Crystal & System & Functional & Remark & Shortest nonbonded distance from adsorbate Ge to surface F [Å] & Largest change in Ge-H bond length on adsorption [Å] \\
\hline
GeH4 adsorbed on fluorinated rutile TiO2(110), with 5.2 terminal F and 5.2 bridging F per nm² & coverage 0.87 per nm², intact & r2SCAN+rVV10 & the surface is metastable, as it has a lower form; at best metastable, as a reacted form is lower in r2SCAN+rVV10 & 3.14 & 0.003 \\